DFT results

## amorphous Si₃N₄ (NH₂: 4.3 nm⁻², NH: 4.3 nm⁻²), surface N atom (bonded to 2 H and 2 Si; donating an H bond to Br; 1.0 Å below the adsorbate-free surface's top heavy atom) beside reacted HBr (split into Br (with no bond to the surface) and H (on N)), coverage 0.86 per nm²
HSE06 ΔSCF on r²SCAN+rVV10 geometries results
remark: its lab check passed, but had no case like this; one small patch, and a learned potential made the glass; the surface is metastable, as it has a lower form; other products may be lower
core-level N 1s binding energy (from the vacuum level of the adsorbate-free surface, calibrated to one measured line): 403.54 eV
core-level N 1s binding-energy shift (relative to the substrate's own line): 2.47 eV

## dried non-crystalline SiO₂ with strained, surface-exposed Si and free OH at an areal density of 1.4 nm⁻², N atom (in C9H24N3Zr; bonded to 2 C and Zr; N-C 1.44 to 1.45 Å, N-Zr 2.04 Å) of reacted Zr(NEtMe)4 (split into C9H24N3Zr (on O and Si) and C3H8N (on Si)), coverage 0.69 per nm²
HSE06 ΔSCF on r²SCAN+rVV10 geometries results
remark: its lab check passed, but had no case like this; one small patch, and a learned potential made the glass; the surface is metastable, as it has a lower form; other products may be lower
core-level N 1s binding energy (from the vacuum level of the adsorbate-free surface, calibrated to one measured line): 402.95 eV